DFT results

| Crystal | Case | Theory | Remark | Isotropic ²⁹Si hyperfine coupling a [MHz] | Axial ²⁹Si hyperfine coupling b (A∥ = a + 2b) [MHz] |
|---|---|---|---|---|---|
| low quartz (SiO2) | defect pair of a N substitutional on O and a Ga substitutional on Si, charge +1, spin 1/2, about C1 symmetry, nucleus: Si with 4 O at 1.58 to 1.73 Å, 2.83 Å from the atom with the most spin | DD-PBE0 on HSE06 geometries | the isotropic part lacks core polarization | 8.98 | -0.48 |